Simulation summary

DFT-PBEsol predicts that Li2HfMoO6 in R3, rhombohedral (+0.8% biaxial strain in the (0001) plane) has a perpendicular strain ε⊥ along the (0001) normal of -0.180 %. DFT-PBE gives 8H-ZnS in P63mc, hexagonal (-2% biaxial strain in the (0001) plane) a perpendicular strain ε⊥ along the (0001) normal of 1.228 %. DFT-PBEsol predicts that ordered Hg0.5Zn0.5Te in R3m, rhombohedral (-1.2% biaxial strain in the (0001) plane) has a perpendicular strain ε⊥ along the (0001) normal of 0.899 %. DFT-PBEsol gives ordered HgS0.5Se0.5 in P3m1, trigonal (+2.4% biaxial strain in the (0001) plane) a perpendicular strain ε⊥ along the (0001) normal of -2.143 %. DFT-PBE predicts that ordered Mg0.25Cd0.25Zn0.5O in P3m1, trigonal (-1.5% biaxial strain in the (0001) plane) has a perpendicular strain ε⊥ along the (0001) normal of 1.251 %. DFT-PBEsol predicts that ScAl3O6 in P-3m1, trigonal (-3% biaxial strain in the (0001) plane) has a perpendicular strain ε⊥ along the (0001) normal of 2.141 %. DFT-PBEsol gives CuPt-ordered In0.5Al0.5P (-1.2% biaxial strain in the (0001) plane) a perpendicular strain ε⊥ along the (0001) normal of 0.718 %. DFT-PBEsol gives layered LiNiO2 in R-3m (-0.8% biaxial strain in the (0001) plane) a perpendicular strain ε⊥ along the (0001) normal of 0.580 %. DFT-PBE gives Cr3C2N in P-62m, hexagonal (+1.6% biaxial strain in the (0001) plane) (remark: doubtful) a perpendicular strain ε⊥ along the (0001) normal of -0.633 %. DFT-PBE predicts that ordered Ge0.4Si0.6 in R3m, rhombohedral (-1.2% biaxial strain in the (0001) plane) has a perpendicular strain ε⊥ along the (0001) normal of 0.455 %. PBE+D3(BJ) gives SnBi2S6 in R3, rhombohedral (+2% biaxial strain in the (0001) plane) a perpendicular strain ε⊥ along the (0001) normal of -1.251 %. DFT-PBEsol predicts that ordered Na0.5Li2.5P in P3m1, trigonal (-2% biaxial strain in the (0001) plane) has a perpendicular strain ε⊥ along the (0001) normal of 1.145 %. DFT-PBEsol predicts that rhombohedral BiFeO3 (+2.4% biaxial strain in the (0001) plane) has a perpendicular strain ε⊥ along the (0001) normal of -1.889 %. DFT-PBEsol gives ordered In0.6Ga0.4Sb in R3m, rhombohedral (-1% biaxial strain in the (0001) plane) a perpendicular strain ε⊥ along the (0001) normal of 0.594 %. DFT-PBEsol gives Al2O3 in R-3, rhombohedral (+0.8% biaxial strain in the (0001) plane) a perpendicular strain ε⊥ along the (0001) normal of -0.366 %. DFT (r2SCAN) gives Na2BiSbO6 in R3 (+1% biaxial strain in the (0001) plane) a perpendicular strain ε⊥ along the (0001) normal of -0.674 %. DFT (LDA) gives wurtzite AlAs (+1.5% biaxial strain in the (0001) plane) a perpendicular strain ε⊥ along the (0001) normal of -0.721 %. DFT-PBEsol gives Hf2ZrMoN4 in P3m1, trigonal (+2% biaxial strain in the (0001) plane) a perpendicular strain ε⊥ along the (0001) normal of -1.468 %. r2SCAN+D3(BJ) gives Sn2SSe3 in P-3m1 (-1% biaxial strain in the (0001) plane) a perpendicular strain ε⊥ along the (0001) normal of 0.823 %. DFT-PBE gives HfZrTiN3 in P3m1, trigonal (+1.5% biaxial strain in the (0001) plane) a perpendicular strain ε⊥ along the (0001) normal of -1.176 %. PBE+D3(BJ) predicts that ordered W0.5Mo0.5S2 in P-6m2, hexagonal (-1.5% biaxial strain in the (0001) plane) has a perpendicular strain ε⊥ along the (0001) normal of 0.521 %. DFT-PBE gives ordered Mg0.625Hg0.375S0.5Se0.5 in R3m, rhombohedral (+1.5% biaxial strain in the (0001) plane) a perpendicular strain ε⊥ along the (0001) normal of -1.171 %. DFT-PBEsol gives CdCu2O3 in P3m1, trigonal (-0.8% biaxial strain in the (0001) plane) a perpendicular strain ε⊥ along the (0001) normal of 0.838 %. DFT-PBE gives ordered In0.6Al0.4P in R3m, rhombohedral (+2.4% biaxial strain in the (0001) plane) a perpendicular strain ε⊥ along the (0001) normal of -1.231 %. PBE+D3(BJ) gives ordered GaTe0.5Se0.5 in R3m, rhombohedral (-2% biaxial strain in the (0001) plane) a perpendicular strain ε⊥ along the (0001) normal of 1.398 %. DFT-PBE predicts that Mg2Zn4SSe5 in P3m1, trigonal (+1.6% biaxial strain in the (0001) plane) has a perpendicular strain ε⊥ along the (0001) normal of -1.005 %. DFT-PBEsol gives w-BN (+3% biaxial strain in the (0001) plane) a perpendicular strain ε⊥ along the (0001) normal of -0.329 %. DFT (LDA) gives ordered MnHf0.5Ti0.5O3 in R3, rhombohedral (-1% biaxial strain in the (0001) plane) a perpendicular strain ε⊥ along the (0001) normal of 1.010 %. DFT (r2SCAN) predicts that ordered Cd0.5Hg0.5S in R3m, rhombohedral (-2.4% biaxial strain in the (0001) plane) has a perpendicular strain ε⊥ along the (0001) normal of 2.305 %. rev-vdW-DF2 gives Sn2S3O12 in R-3 (-2% biaxial strain in the (0001) plane) a perpendicular strain ε⊥ along the (0001) normal of 6.731 %. DFT (r2SCAN) gives FePdSi4 in R-3m (-1.5% biaxial strain in the (0001) plane) a perpendicular strain ε⊥ along the (0001) normal of 1.094 %. DFT-PBEsol predicts that Na2PdC2 in P-3m1 (+2% biaxial strain in the (0001) plane) has a perpendicular strain ε⊥ along the (0001) normal of -0.166 %.